At the scalar-relativistic MP2 level, an isolated pair of neutral P and Sb atoms (lowest electronic state found, relative to the separate atoms) (remark: not checked against measurements) shows an interaction energy (2.2 Å apart) of -3.532 eV.
According to scalar-relativistic ωB97M-V, an isolated pair of neutral Mg and Ar atoms (lowest electronic state found, relative to the separate atoms) (remark: not checked against measurements) has an interaction energy (0.9 Å apart) of 94.73 eV, an interaction energy (1 Å apart) of 67.90 eV, an interaction energy (1.1 Å apart) of 48.53 eV, an interaction energy (1.2 Å apart) of 34.06 eV, an interaction energy (1.3 Å apart) of 23.57 eV and an interaction energy (1.4 Å apart) of 16.24 eV.
At the scalar-relativistic CCSD(T) level, the isolated neutral Ru–Au diatomic system (lowest-energy state found, with respect to the isolated atoms) (remark: not checked against measurements) shows an interaction energy (0.4 Å apart) of 7866.7 eV, an interaction energy (1 Å apart) of 262.9 eV, an interaction energy (1.1 Å apart) of 163.9 eV, an interaction energy (1.2 Å apart) of 104.0 eV, an interaction energy (1.3 Å apart) of 66.86 eV and an interaction energy (1.4 Å apart) of 42.76 eV.
According to scalar-relativistic r2SCAN, an isolated pair of neutral Na and Ta atoms (lowest electronic state found, relative to the separate atoms) (remark: not checked against measurements) has an interaction energy (0.6 Å apart) of 634.3 eV, an interaction energy (0.7 Å apart) of 362.1 eV and an interaction energy (0.8 Å apart) of 219.5 eV.
According to scalar-relativistic ωB97M-V, the isolated neutral Ni–Pd diatomic system (lowest-energy state found, with respect to the isolated atoms) (remark: not checked against measurements) has an interaction energy (0.3 Å apart) of 8175.0 eV, an interaction energy (0.35 Å apart) of 5491.5 eV, an interaction energy (0.4 Å apart) of 3807.5 eV, an interaction energy (0.45 Å apart) of 2730.8 eV, an interaction energy (0.5 Å apart) of 2002.4 eV and an interaction energy (0.6 Å apart) of 1046.0 eV.
At the scalar-relativistic CCSD(T) level, the isolated neutral Zn–Pd diatomic system (lowest-energy state found, with respect to the isolated atoms) (remark: not checked against measurements) shows an interaction energy (1.2 Å apart) of 58.94 eV, an interaction energy (1.3 Å apart) of 36.79 eV, an interaction energy (1.4 Å apart) of 22.52 eV, an interaction energy (1.5 Å apart) of 13.47 eV, an interaction energy (1.6 Å apart) of 7.720 eV and an interaction energy (1.8 Å apart) of 1.809 eV.
At the scalar-relativistic ωB97M-V level, the isolated neutral O–As diatomic system (lowest-energy state found, with respect to the isolated atoms) (remark: not checked against measurements) shows an interaction energy (1 Å apart) of 33.37 eV, an interaction energy (1.1 Å apart) of 15.78 eV, an interaction energy (1.2 Å apart) of 5.569 eV, an interaction energy (1.3 Å apart) of -0.138 eV and an interaction energy (1.4 Å apart) of -3.124 eV.
At the scalar-relativistic MP2 level, the isolated neutral Ne–Rb diatomic system (lowest-energy state found, with respect to the isolated atoms) (remark: not checked against measurements) shows an interaction energy (0.5 Å apart) of 782.7 eV, an interaction energy (0.6 Å apart) of 460.7 eV, an interaction energy (0.7 Å apart) of 272.2 eV, an interaction energy (0.8 Å apart) of 163.7 eV, an interaction energy (0.9 Å apart) of 102.8 eV and an interaction energy (1 Å apart) of 67.86 eV.
At the scalar-relativistic Hartree-Fock level, the isolated neutral Cr–La diatomic system (lowest-energy state found, with respect to the isolated atoms) (remark: not checked against measurements) shows an interaction energy (1.3 Å apart) of 45.55 eV, an interaction energy (1.4 Å apart) of 30.85 eV, an interaction energy (1.5 Å apart) of 21.39 eV, an interaction energy (1.6 Å apart) of 15.13 eV, an interaction energy (1.8 Å apart) of 7.687 eV and an interaction energy (2 Å apart) of 4.097 eV.
At the scalar-relativistic Hartree-Fock level, the isolated neutral Tc–I diatomic system (lowest-energy state found, with respect to the isolated atoms) (remark: not checked against measurements) shows an interaction energy (1.4 Å apart) of 57.37 eV, an interaction energy (1.5 Å apart) of 38.46 eV, an interaction energy (1.6 Å apart) of 25.43 eV, an interaction energy (1.8 Å apart) of 10.68 eV, an interaction energy (2 Å apart) of 3.824 eV and an interaction energy (2.2 Å apart) of 0.223 eV.
At the scalar-relativistic MP2 level, an isolated pair of neutral Sc and Cu atoms (lowest electronic state found, relative to the separate atoms) (remark: not checked against measurements) shows an interaction energy (2 Å apart) of -0.661 eV and an interaction energy (2.2 Å apart) of -1.273 eV.
At the scalar-relativistic r2SCAN level, the isolated neutral Kr–I diatomic system (lowest-energy state found, with respect to the isolated atoms) (remark: not checked against measurements) shows an interaction energy (3.5 Å apart) of -0.028 eV.
According to scalar-relativistic CCSD(T), the isolated neutral B–Te diatomic system (lowest-energy state found, with respect to the isolated atoms) (remark: not checked against measurements) has an interaction energy (0.45 Å apart) of 774.3 eV, an interaction energy (0.5 Å apart) of 583.4 eV, an interaction energy (0.6 Å apart) of 337.4 eV, an interaction energy (0.7 Å apart) of 201.9 eV, an interaction energy (0.8 Å apart) of 126.0 eV and an interaction energy (0.9 Å apart) of 81.23 eV.
According to scalar-relativistic r2SCAN, the isolated neutral N–Hf diatomic system (lowest-energy state found, with respect to the isolated atoms) (remark: not checked against measurements; lacks spin-orbit coupling, which matters here) has an interaction energy (0.8 Å apart) of 130.6 eV, an interaction energy (0.9 Å apart) of 73.61 eV, an interaction energy (1 Å apart) of 40.49 eV, an interaction energy (1.1 Å apart) of 21.16 eV, an interaction energy (1.2 Å apart) of 9.578 eV and an interaction energy (1.3 Å apart) of 2.506 eV.
At the scalar-relativistic Hartree-Fock level, the isolated neutral La–Ta diatomic system (lowest-energy state found, with respect to the isolated atoms) (remark: not checked against measurements; lacks spin-orbit coupling, which matters here) shows an interaction energy (1.8 Å apart) of 10.34 eV, an interaction energy (2 Å apart) of 3.812 eV and an interaction energy (2.2 Å apart) of 1.410 eV.
According to scalar-relativistic CCSD(T), the isolated neutral Mn–Au diatomic system (lowest-energy state found, with respect to the isolated atoms) (remark: not checked against measurements) has an interaction energy (1.3 Å apart) of 44.05 eV, an interaction energy (1.4 Å apart) of 28.89 eV, an interaction energy (1.5 Å apart) of 18.93 eV, an interaction energy (1.6 Å apart) of 11.62 eV, an interaction energy (1.8 Å apart) of 3.539 eV and an interaction energy (2 Å apart) of 0.001 eV.
At the scalar-relativistic r2SCAN level, the isolated neutral Ge–Pd diatomic system (lowest-energy state found, with respect to the isolated atoms) (remark: not checked against measurements) shows an interaction energy (0.7 Å apart) of 672.6 eV, an interaction energy (0.8 Å apart) of 411.6 eV, an interaction energy (0.9 Å apart) of 258.1 eV, an interaction energy (1 Å apart) of 162.3 eV, an interaction energy (1.1 Å apart) of 100.4 eV and an interaction energy (1.2 Å apart) of 60.98 eV.
According to scalar-relativistic LDA, the isolated neutral H–Kr diatomic system (lowest-energy state found, with respect to the isolated atoms) (remark: not checked against measurements) has an interaction energy (0.05 Å apart) of 6967.4 eV, an interaction energy (0.07 Å apart) of 4367.1 eV, an interaction energy (0.1 Å apart) of 2564.9 eV, an interaction energy (0.125 Å apart) of 1790.0 eV, an interaction energy (0.15 Å apart) of 1303.6 eV and an interaction energy (0.2 Å apart) of 749.5 eV.
At the scalar-relativistic CCSD(T) level, an isolated pair of neutral Ar and Ge atoms (lowest electronic state found, relative to the separate atoms) (remark: not checked against measurements) shows an interaction energy (1.5 Å apart) of 13.90 eV, an interaction energy (1.6 Å apart) of 9.431 eV, an interaction energy (1.8 Å apart) of 4.413 eV, an interaction energy (2 Å apart) of 2.081 eV, an interaction energy (2.2 Å apart) of 0.962 eV and an interaction energy (2.4 Å apart) of 0.417 eV.
At the scalar-relativistic LDA level, an isolated pair of neutral In and Ba atoms (lowest electronic state found, relative to the separate atoms) (remark: not checked against measurements) shows an interaction energy (0.8 Å apart) of 745.9 eV, an interaction energy (0.9 Å apart) of 471.3 eV, an interaction energy (1 Å apart) of 299.3 eV, an interaction energy (1.1 Å apart) of 194.1 eV, an interaction energy (1.2 Å apart) of 129.4 eV and an interaction energy (1.3 Å apart) of 88.29 eV.
According to scalar-relativistic MP2, the isolated neutral Mn–Sr diatomic system (lowest-energy state found, with respect to the isolated atoms) (remark: not checked against measurements) has an interaction energy (0.35 Å apart) of 4351.8 eV, an interaction energy (0.4 Å apart) of 2990.2 eV, an interaction energy (0.45 Å apart) of 2139.4 eV, an interaction energy (0.5 Å apart) of 1571.9 eV, an interaction energy (0.6 Å apart) of 888.2 eV and an interaction energy (0.7 Å apart) of 523.9 eV.
At the scalar-relativistic PBE0 level, the isolated neutral Mg–Tl diatomic system (lowest-energy state found, with respect to the isolated atoms) (remark: not checked against measurements) shows an interaction energy (0.6 Å apart) of 813.8 eV, an interaction energy (0.7 Å apart) of 486.6 eV and an interaction energy (0.8 Å apart) of 306.6 eV.
At the scalar-relativistic PBE0 level, an isolated pair of neutral Ni and Nb atoms (lowest electronic state found, relative to the separate atoms) (remark: not checked against measurements) shows an interaction energy (0.25 Å apart) of 11591.6 eV, an interaction energy (0.3 Å apart) of 7459.1 eV, an interaction energy (0.35 Å apart) of 4990.2 eV, an interaction energy (0.4 Å apart) of 3476.5 eV, an interaction energy (0.45 Å apart) of 2474.8 eV and an interaction energy (0.5 Å apart) of 1806.5 eV.
According to scalar-relativistic r2SCAN, the isolated neutral Na–Hf diatomic system (lowest-energy state found, with respect to the isolated atoms) (remark: not checked against measurements; lacks spin-orbit coupling, which matters here) has an interaction energy (0.9 Å apart) of 138.6 eV, an interaction energy (1 Å apart) of 91.65 eV, an interaction energy (1.1 Å apart) of 61.57 eV, an interaction energy (1.2 Å apart) of 41.53 eV, an interaction energy (1.3 Å apart) of 28.05 eV and an interaction energy (1.4 Å apart) of 18.99 eV.
According to scalar-relativistic CCSD(T), an isolated pair of neutral Mg atoms (lowest electronic state found, relative to the separate atoms) (remark: not checked against measurements) has an interaction energy (0.8 Å apart) of 98.44 eV, an interaction energy (0.9 Å apart) of 61.87 eV, an interaction energy (1 Å apart) of 40.89 eV, an interaction energy (1.1 Å apart) of 28.50 eV, an interaction energy (1.2 Å apart) of 20.90 eV and an interaction energy (1.3 Å apart) of 15.99 eV.
At the scalar-relativistic MP2 level, the isolated neutral Cr–Ta diatomic system (lowest-energy state found, with respect to the isolated atoms) (remark: not checked against measurements) shows an interaction energy (0.4 Å apart) of 4374.5 eV, an interaction energy (0.45 Å apart) of 3035.2 eV, an interaction energy (0.5 Å apart) of 2161.9 eV, an interaction energy (0.6 Å apart) of 1163.8 eV, an interaction energy (0.7 Å apart) of 642.5 eV and an interaction energy (0.8 Å apart) of 355.9 eV.
According to scalar-relativistic PBE0, the isolated neutral Mg–Sr diatomic system (lowest-energy state found, with respect to the isolated atoms) (remark: not checked against measurements) has an interaction energy (3 Å apart) of 0.512 eV, an interaction energy (3.25 Å apart) of 0.152 eV, an interaction energy (3.5 Å apart) of -0.032 eV and an interaction energy (3.75 Å apart) of -0.115 eV.
At the scalar-relativistic Hartree-Fock level, the isolated neutral Ca–I diatomic system (lowest-energy state found, with respect to the isolated atoms) (remark: not checked against measurements) shows an interaction energy (2 Å apart) of 4.790 eV, an interaction energy (2.2 Å apart) of 0.721 eV and an interaction energy (2.4 Å apart) of -1.386 eV.
According to scalar-relativistic Hartree-Fock, an isolated pair of neutral P and Bi atoms (lowest electronic state found, relative to the separate atoms) (remark: not checked against measurements; lacks spin-orbit coupling, which matters here) has an interaction energy (1 Å apart) of 158.7 eV, an interaction energy (1.1 Å apart) of 105.5 eV, an interaction energy (1.2 Å apart) of 71.34 eV, an interaction energy (1.3 Å apart) of 48.46 eV, an interaction energy (1.4 Å apart) of 32.64 eV and an interaction energy (1.5 Å apart) of 21.55 eV.
According to scalar-relativistic MP2, the isolated neutral Be–Mg diatomic system (lowest-energy state found, with respect to the isolated atoms) (remark: not checked against measurements) has an interaction energy (0.25 Å apart) of 783.3 eV, an interaction energy (0.3 Å apart) of 560.5 eV, an interaction energy (0.35 Å apart) of 415.8 eV, an interaction energy (0.4 Å apart) of 309.3 eV, an interaction energy (0.45 Å apart) of 231.2 eV and an interaction energy (0.5 Å apart) of 174.1 eV.
According to scalar-relativistic r2SCAN, the isolated neutral Re–Pt diatomic system (lowest-energy state found, with respect to the isolated atoms) (remark: not checked against measurements) has an interaction energy (0.45 Å apart) of 7687.5 eV, an interaction energy (0.5 Å apart) of 5384.9 eV, an interaction energy (0.6 Å apart) of 2733.8 eV, an interaction energy (0.7 Å apart) of 1500.8 eV, an interaction energy (0.8 Å apart) of 859.2 eV and an interaction energy (0.9 Å apart) of 505.5 eV.
According to scalar-relativistic ωB97M-V, the isolated neutral Al–Sc diatomic system (lowest-energy state found, with respect to the isolated atoms) (remark: not checked against measurements) has an interaction energy (1.6 Å apart) of 6.689 eV, an interaction energy (1.8 Å apart) of 3.376 eV, an interaction energy (2 Å apart) of 1.407 eV, an interaction energy (2.2 Å apart) of 0.210 eV and an interaction energy (2.4 Å apart) of -0.505 eV.